According to PBEsol, AlGa3As4 (Pm-3m) (remark: doubtful: it includes the strain energy of another functional's geometry) has an alloy formation enthalpy from the Fm-3m parent compounds AlAs and GaAs of 4.263 meV per atom. At the r2SCAN level, ordered Al0.75Ga0.25As (No. 221) (remark: doubtful) shows an alloy formation enthalpy from the Fm-3m parent compounds AlAs and GaAs of 3.705 meV per atom.